Computed values

monoclinic HfO2 in P21/c, hydrogen–calcium complex (H_{i}–Ca_{Hf}), charge 0, spin 1/2, about C1 symmetry, nucleus: Hf with 7 O at 2.04 to 2.24 Å, 3.45 Å from the atom with the most spin, mean of 2 alike by DD-PBE0 on HSE06 geometries (remark: this charge is never the stable one; the isotropic part lacks core polarization) => ¹⁷⁷Hf Fermi contact hyperfine interaction -7.85 MHz, dipolar ¹⁷⁷Hf hyperfine coupling constant T (A∥ = a_iso + 2T) 0.41 MHz
HfZrO4 in Pc, Ga on Hf's site next to interstitial H, polar orthorhombic phase, Hf and Zr in alternate (001) planes, charge +1, spin 1/2, about C1 symmetry, nucleus: Hf with 7 O at 2.09 to 2.29 Å, 3.49 Å from the atom with the most spin by PBEsol on HSE06 geometries (remark: a lower, rearranged state exists; the isotropic part lacks core polarization) => ¹⁷⁷Hf Fermi contact hyperfine interaction -11.3 MHz, dipolar ¹⁷⁷Hf hyperfine coupling constant T (A∥ = a_iso + 2T) -0.26 MHz